At the ωB97M-V without VV10//ωB97X-D3(BJ) level, gaseous W(CF3)Cl5 (name: pentachloro(trifluoromethyl)tungsten) (remark: not checked against measurements) shows an average static electronic dipole polarizability of 20.8 Å³. According to ωB97M-V without VV10//ωB97X-D3(BJ), gaseous IrCp(C4H6) (name: (butadiene)(cyclopentadienyl)iridium) (remark: not checked against measurements) has an average static electronic dipole polarizability of 19.5 Å³. According to ωB97M-V without VV10//ωB97X-D3(BJ), gaseous Sb(OH)2 (name: dihydroxoantimony) (remark: not checked against measurements) has an average static electronic dipole polarizability of 7.47 Å³. According to ωB97M-V without VV10//ωB97X-D3(BJ), gaseous SiMe3(iPr) (name: isopropyltrimethylsilane) (remark: not checked against measurements) has an average static electronic dipole polarizability of 15.2 Å³. According to ωB97M-V without VV10//ωB97X-D3(BJ), gaseous MoCl4(OH) (name: tetrachloro(hydroxo)molybdenum) (remark: not checked against measurements) has an average static electronic dipole polarizability of 17.4 Å³. According to ωB97M-V without VV10//ωB97X-D3(BJ), gaseous NbFCl4 (name: tetrachlorofluoroniobium) (remark: not checked against measurements) has an average static electronic dipole polarizability of 15.3 Å³. According to ωB97M-V without VV10//ωB97X-D3(BJ), gaseous Ti(OMe)4 (name: tetramethoxotitanium) (remark: not checked against measurements) has an average static electronic dipole polarizability of 16.4 Å³. At the ωB97M-V without VV10//ωB97X-D3(BJ) level, gaseous Mn(allyl)2 (name: bis(allyl)manganese) (remark: not checked against measurements; a ground state's spin is unsure) shows an average static electronic dipole polarizability of 15.7 Å³. At the ωB97M-V without VV10//ωB97X-D3(BJ) level, gaseous InH3(OH2) (name: aquatrihydridoindium) (remark: not checked against measurements) shows an average static electronic dipole polarizability of 7.51 Å³. At the ωB97M-V without VV10//ωB97X-D3(BJ) level, gaseous Ir(C5Me5)(CO) (name: carbonyl(pentamethylcyclopentadienyl)iridium) (remark: not checked against measurements; a ground state's spin is unsure) shows an average static electronic dipole polarizability of 25.5 Å³. At the ωB97M-V without VV10//ωB97X-D3(BJ) level, gaseous WF5(NEtMe) (name: (ethylmethylamido)pentafluorotungsten) (remark: not checked against measurements) shows an average static electronic dipole polarizability of 14.3 Å³. At the ωB97M-V without VV10//ωB97X-D3(BJ) level, gaseous IrCp(OH2) (name: aqua(cyclopentadienyl)iridium) (remark: not checked against measurements; a ground state's spin is unsure) shows an average static electronic dipole polarizability of 15.6 Å³.